Simulation summary

* Ti2Ni-type Hf2Rh: DFT (r2SCAN) perceptual lightness L* 75, CIELAB a* 3, b* -4, C* 4
* ScNbRu2 (Pmma): DFT (r2SCAN) zz component of the Sc electric-field-gradient tensor in its principal axis system -0.85 ×10²¹ V/m², η_Q(Sc) 0.42, size of the Sc NMR quadrupolar coupling C_Q 4.50 MHz, highest-frequency Sc NQR line 0.947 MHz, zz component of the Nb electric-field-gradient tensor in its principal axis system 2.22 ×10²¹ V/m², η_Q(Nb) 0.10
* gallium zirconium sulfide GaZr4S8 (No. 166): r2SCAN+rVV10 mean ε2 over 800–2500 nm (interband only, no Drude term) 4.3
* Ir-Ga-Al compound Ir2GaAl (No. 225): DFT (r2SCAN) mean Bader charge on iridium atoms -1.59 e, mean Bader charge on gallium atoms 0.90 e, mean Bader charge on aluminum atoms 2.27 e
* Sr2LaPd9 (P63/mmc): DFT (r2SCAN) spectral width of the hyperbolic regime 0.00 eV, mean ε2 over 800–2500 nm (interband only, no Drude term) 32
* β-AlH3: DFT (r2SCAN) size of the H NMR quadrupolar coupling C_Q 0.088 MHz, highest-frequency H NQR line 0.070 MHz
* C21H16N2 (No. 2): r2SCAN+rVV10 effective mass of electrons 2.50 m_0
* Ti2Nb4Si3C3 (No. 15): DFT (r2SCAN) nearest-neighbour Ti–C distance 2.13 angstrom, nearest-neighbour Nb–C distance 2.19 angstrom, nearest-neighbour Ti–Si distance 2.63 angstrom